Simulation summary

With LDA on PBEsol geometries, we obtain for oxygen atoms inserted at random interstitial positions in Mo3 Si1 [Pm3̄n, cubic] (defect-to-lattice-site ratio 3.1:100) (remark: the interstitials may not be on their most stable site) a density of states at the Fermi level of 0.48 states/(eV atom).

With RPBE on rescaled r2SCAN geometries, we obtain for a freestanding (0001) thin film (t = 1.32 nm) of Nb1 Si2 [P6₂22, hexagonal] (thickness of 6 atomic planes) a density of states at the Fermi level of 0.740 states/(eV atom).

With DFT-PBEsol, we obtain for anti-site disordering in Al3 Pt2 [P3̄m1, trigonal] (S_LRO = 0.00, versus 1 for the ordered crystal and 0 for random site occupancy) (remark: the lattice partly rebuilt itself on relaxing; a cell changed shape, which a film might not allow; not fully relaxed) a density of states at the Fermi level of 0.29 states/(eV atom) and an energy above the perfect crystal of 0.306 eV/atom.

With DFT-r2SCAN, we obtain for a free-standing 1.21 nm thick (110) film of Rh [Fm-3m] (9 atomic layers, with 9.8 F atoms/nm² adsorbed in an ordered layer on the top face) (remark: magnetic here, unlike the bulk, perhaps spuriously; functionals differ widely on its moments) a density of states at the Fermi level (per atom of the conductor) of 1.22 states/(eV atom).